{"formula": "Sb4S3Se3", "sg": "Pm", "case": "atomically thin sheet, 2 monolayers", "xc": "DFT (LDA)", "ionization energy [eV]": 5.2}
{"formula": "WZ AlAs", "case": "(11-20) facet, 6.0 Å thick", "xc": "DFT (r2SCAN)", "ionization energy [eV]": 5.7, "experiment": "AlAs (F-43m): ionisation energy 6 eV"}